We ran optB88-vdW on a neutral Hf-on-Ti antisite defect (HfTi) in ordered Hf0.5Ti0.5Mn2 in F-43m (24-site supercell, all Δμ = 0 relative to the elemental phases) (remark: doubtful: it includes the strain energy of another functional's geometry) and found that its E_form is -0.10 eV.